Calculated properties

Calculations on the aqueous conversion of [Ga(C5H10NO2S)(H2O)4]²⁺ (octahedral, singlet, ligand bound by 1 amine N and 1 carboxyl O) to [Ga(C5H11NO2S)(OH)(H2O)4]²⁺ (octahedral, singlet, ligand bound by 1 carboxyl O, protonated at amine N) (balanced by liquid water; ligand, in any protonation state: L-methioninate) with r2SCAN-D4/SMD//B3LYP-D4 with no outer waters (remark: not checked against measurements) yield a standard Gibbs free energy change at 25 °C of 6.3 kJ mol⁻¹. With HSE06 on r2SCAN geometries, we obtain for an O atom (bonded to 3 Ga; 3.29 Å from the defect) at an O vacancy (charge +2; the missing O was bonded to 3 Ga; nearest metals Ga at 1.7 Å, Ga at 2.1 Å, Ga at 2.8 Å, Ga at 3.1 Å and Ga at 3.6 Å) in amorphous Ga2O3 (a-Ga2O3) (remark: such values missed their lab check; a learned potential made the glass; includes a lasting rearrangement of the glass) a C_Q(¹⁷O) of 6.73 MHz. With r2SCAN+rVV10 on rescaled PBEsol geometries, we obtain for the surface step with line direction [010] on the (100) plane of cubic Ni [Fm-3m] (vicinal model: unreconstructed (701), single-height steps, terrace width = 12.1 Å) (remark: such dipoles came out smaller than the few measured ones) a step dipole moment per repeat unit (positive when it reduces the work function) of 0.245 D. Calculations on As on Si's site next to Sc on Si's site in 4H-SiC [P63mc] (4H polytype, charge +1, spin 1/2, on the hexagonal site of Si and the quasi-cubic site of Si, about Cs symmetry, nucleus: Si with 4 C at 1.86 to 1.88 Å, 1.86 Å from the atom with the most spin, mean of 2 alike) with DD-PBE0 on HSE06 geometries yield a Voronoi spin population of the atom of 0.002 electrons. With DD-PBE0 on HSE06 geometries, we obtain for Ta on Hf's site next to interstitial H in HfO2 [Pca21] (charge -3, spin 1/2, about C1 symmetry, nucleus: Hf with 7 O at 2.04 to 2.27 Å, 3.47 Å from the atom with the most spin) (remark: the electron may be partly the host's own) a Voronoi spin population of the atom of 0.002 electrons. With rev-vdW-DF2, we obtain for Si3H8 adsorbed on the Si-terminated CoSi2(111) surface pre-covered by 5.4 Co nm⁻² (in-plane cell area 1.12 nm²) (remark: this method missed its lab check on clean surfaces; a pose with a barely broken bond is lower; an adsorbed state may be short-lived; it may split as it lands; it binds differently on the clean surface) an E_ads − E_ads(clean surface), positive if weaker of -2.56 eV. With a mean-field microkinetic model on rev-vdW-DF2 (worse than guessing on published processes), we obtain for Rh thermal ALD on Rh(211) with an (EtCp)Rh(cod)–O2 pulse sequence (doses: 10 Pa for 2 s then 100 Pa for 10 s, with 5 s purges, cod: 1,5-cyclooctadiene) (remark: this model missed its lab check; depends on steps whose barriers are unknown; every site acts as a step edge in the model; the precursor already loosens a ligand as it lands; the model has no sink for the precursor's carbon, so any that stays limits growth; crowding rests on a rough rule; saturation is unsure, as dense layers rebuild the surface; the precursor may go on decomposing, so the real window may end far lower; the film may be impure) a minimum ALD-window substrate temperature (50–400 °C scanned) of 200 °C. Calculations on the band of the Hf-O stretch of OH bonded to Hf (mixed with the Ti-O stretch of O bonded to C, Hf and Ti; Hf-O stretch of O bonded to Hf and Ti; 2 modes per cell) at the reacting site after the step Hf-O-H* + Ti(OMe)4 → Hf-O-Ti(OMe)3* + MeOH (earlier: HfCl4 binds at O-H and loses Cl as HCl, then H2O replaces the grafted group's Cl with OH, releasing HCl (three times)) on alpha-cristobalite SiO2 (101) surface carrying 4.9 × 10¹⁴ single silanols/cm² (in-plane cell area of 1.6 nm²) with DFT-PBEsol (remark: not checked against measurements; the product may have lower forms; less sure, as it couples to atoms that were held) yield an IR intensity per cell with the field normal to the surface of 4.2 km/mol. With hybrid DFT (HSE06), we obtain for the Mg–Ca complex (Mg_Al–Ca_Al) in AlN (charge +1, spin 3/2, about Cs symmetry, nucleus: Al with 4 N at 1.85 to 1.95 Å, 4.08 Å from the atom with the most spin, mean of 2 alike) (remark: a state with opposed spins is lower; the ground state is unsure) a quadrupole coupling constant CQ(²⁷Al) of 11.1 MHz, a η of 0.22, a Voronoi spin population of the atom of -0.002 electrons, a site-projected net spin of s character (PAW sphere) of -0.002 electrons, a spin-up minus spin-down p occupation in the atom's PAW sphere of -0.005 electrons and a d-orbital spin population in the atom's PAW sphere of 0.003 electrons. With HSE06-D3(BJ) on r2SCAN+rVV10 geometries, we obtain for an antiparallel bilayer of CdCl2 in AbC CbA stacking (sites lettered from the bottom, anions in capitals) (remark: not checked against measurements; sensitive to the layer spacing, which this method didn't relax) an E_tot − E_tot(AbC AcB stacking) of 68.00 meV per unit cell. Calculations on a Ga atom (bonded to 4 O; 2.22 Å from the defect) at interstitial H (charge -1; as H on metal; nearest metals Zn at 1.6 Å, Ga at 2.2 Å, Ga at 2.6 Å, Ga at 3.0 Å and Zn at 3.1 Å) in amorphous 1:1:4 indium-gallium-zinc oxide with DFT (r2SCAN) (remark: not checked against measurements; a learned potential made the glass; usually not the lowest form at this charge; includes a lasting rearrangement of the glass; without the cell's charged background, about 0.2 eV higher per unit of positive charge; with the core hole its sign may differ) yield an initial-state contribution to the Ga 1s binding energy shift from the average over Ga atoms in the defect-free film of -0.08 eV and a defect-induced initial-state shift in the Ga 1s binding energy of the same atom of -0.12 eV. With RPBE//r2SCAN+rVV10, we obtain for the reaction Zr* + 4 F* + 4 SiH4(g) → Zr vacancy + ZrH4(g) + 4 SiH3F(g) at a top Zr atom (originally bonded to 6 F) on β-ZrF4(-111) (1.80 nm² cell) (remark: r2SCAN+rVV10 missed its lab check on which materials etch) a ΔE_rxn per atom removed (overall reaction) of 5.75 eV. Calculations on Sb on Sn's site next to a vacancy of Sn in rutile SnO2 [P42/mnm] (charge -2, spin 1/2, about C1 symmetry, nucleus: O with 2 Sn at 2.06 to 2.09 Å, with the most spin) with hybrid DFT (HSE06) (remark: not fully relaxed) yield a principal component of A(¹⁷O) with the smallest absolute value of 81.0 MHz, a ¹⁷O HFC principal value Aii (second largest in magnitude) of 85.0 MHz, a principal component of A(¹⁷O) with the largest absolute value of -317 MHz and a core contribution to the ¹⁷O Fermi contact term of 114 MHz. Calculations on one impact of a neutral 50 eV Kr atom on bare Si(100)-p(2×2) surface with asymmetric dimers (incidence: normal, aim offset: 0.1 Å from the highest Si, impact parameters: 0.10 Å (Si, top) and 1.82 Å (Si, 1.4 Å below top), slab: 0 K, depth origin: highest host atom (negative = above)) with r2SCAN molecular dynamics (remark: one trajectory, not a mean) yield a projectile nearest-neighbour distance after 1.2 fs of 3.88 Å, a projectile nearest-neighbour distance after 7.3 fs of 3.23 Å, a projectile nearest-neighbour distance after 13.4 fs of 2.59 Å, a projectile nearest-neighbour distance after 19.5 fs of 1.99 Å, a projectile nearest-neighbour distance after 26.2 fs of 1.59 Å and a projectile nearest-neighbour distance after 27.6 fs of 1.59 Å. With rev-vdW-DF2, we obtain for Zr(cyclo[C(CH2)CHCHCHCH])(MeCp) adsorbed on Al-terminated D023-ZrAl3(110) a net Bader charge of the adsorbate of -0.70 e, a ΔΦ (after minus before adsorption) at one adsorbate per 2.45 nm² of -0.47 eV and an ω_max of the adsorbate (harmonic) of 3192 cm⁻¹. Calculations on vacancy-assisted Ag migration in hexagonal VN [P-6m2] (replacing vanadium, with a vanadium-site vacancy as its partner) with DFT (r2SCAN) (remark: this method missed its lab check; a structure wasn't relaxed in its final electronic state) yield a diffusion activation energy at constant vacancy concentration of 2.14 eV.